AgBO2 [I-42d, #122]
functional: r2SCAN meta-GGA
Pugh's ductility index (B/G): 2.40
speed of sound (longitudinal): 6.92 km/s
vt: 3.58 km/s
average elastic wave velocity vm: 4.01 km/s
TD: 569 K
minimum lattice thermal conductivity: 1.8 W/m·K

ScZrCoRu [F-43m, #216]
functional: r2SCAN meta-GGA
highest spin moment in any atom-centred sphere: 1.31 μ_B

CrGeNbO6 [P42nm, #102]
functional: r2SCAN+U
stiffness coefficient c11: 304 GPa
stiffness coefficient c12: 199 GPa
stiffness coefficient c13: 156 GPa
stiffness coefficient c33: 493 GPa
stiffness coefficient c44: 114 GPa
stiffness coefficient c66: 234 GPa

V2Ru3Si [Cmmm, #65]
functional: r2SCAN meta-GGA
net spin moment: 0.27 μB/atom